Crystal; Symmetry; Theory; Energy of formation [eV per atom]
Mg3Co2Ru; No. 227; r2SCAN; 0.03
ZrNbMoN2; No. 129; r2SCAN; -1.27